Computed values

Crystal & Symmetry & Case & Theory & Remark & Vacuum work function [eV] \\
\hline
HfNbN2 & C2/m & (010) surface, 6.1 Å film & PBE & - & 3.89 \\
CdSnSb2 (11-20) & R3m, #160 & 7.1 Å thick film & PBE & - & 4.74 \\
VSe2 & - & As_Se defect in a sheet, 12.5% As substitution & PBE & doubtful & 5.14 \\
rhombohedral Ni3C (10-10) & - & 5.2 Å thick film & r2SCAN & - & 4.86 \\
Ni4InSb (11-20) & P-6m2, #187 & 4.3 Å thick film & LDA & - & 4.69 \\
niccolite (NiAs) & - & (11-20) surface, 3.6 Å thick film & LDA & - & 4.82 \\
CaMg2 & P63/mmc & (10-10) surface, 16.2 Å film & r2SCAN & - & 3.19 \\
TiGeSi & Fdd2 & (100) surface, 4.9 Å film & LDA & - & 4.87 \\
Ag3In & P-3m1 & (10-10) surface, 5.2 Å film & PBEsol & doubtful & 4.46 \\
Na3Bi & Fm-3m & (110) surface, 8.1 Å film & PBE & - & 3.60 \\
Zr3Ti2VC6 (010) & C2/m, #12 & 4.8 Å thick film & r2SCAN & - & 3.49 \\
CuSe & P4/nmm, #129 & 2D slab, 3 layers thick & PBE+D3(BJ) & - & 5.46 \\
Sr & - & (10-10)-cut slab, ca. 11 Å thick, outermost strontium exchanged for magnesium & WC & - & 1.85 \\
NbB2 & - & (11-20)-cut slab, ca. 9 Å thick, outermost niobium exchanged for hafnium & optB86b-vdW & - & 4.62 \\
PtTe & R-3m, #166 & 2D slab, 3 layers thick & rev-vdW-DF2 & - & 4.78 \\
SnGeBi4Te8 & Cm, #8 & 2D slab, 2 layers thick & PBE+D3 & doubtful & 5.11 \\
CoCu (11-20) & P-6m2, #187 & 6.1 Å thick film & PBEsol & - & 4.57 \\
LiMg2Sn & Cm & (010) surface, 6.7 Å film & PBEsol & - & 3.81 \\
YCBr & C2/m, #12 & 2D slab, layer count 1 & PBE+D3(BJ) & - & 4.54 \\
FeNiS4 (110) & P2/m, #10 & 8.1 Å thick film & LDA & doubtful & 5.01 \\
PdCd3 & - & (111)-cut slab, ca. 7 Å thick, outermost cadmium exchanged for silver & WC & - & 4.66 \\
AuAlSn2 (11-20) & P-3m1, #164 & 6.8 Å thick film & PBE & - & 4.24 \\
Cu6Zn (100) & C2/m, #12 & 15.4 Å thick film & PBEsol & - & 4.67 \\
BeZnSnGeP4 & I-4 & (100) surface, 5.4 Å film & revPBE & doubtful & 4.57 \\